Simulation summary

r2SCAN+rVV10 gives the etch step *AlF + HF(g) → *AlF-F + H (on 1 N) (HF splitting its H-F bond) on AlN(0001) with ¾ ML of F (1 ML = one per top Al) (at a site with one Al that starts bonded to F at 1.67, N at 1.91, N at 1.93 and N at 1.93 Å, 1.00 nm² cell) (remark: the polar slab has an unscreened field; the saddle covers only a later part of the step) a Al-F distance at the transition state (a bond that the reaction forms) of 1.81 Å, a F-H distance at the transition state (a bond that the reaction breaks) of 1.09 Å and a lower bound on the transition state's imaginary frequency of 790 cm-1.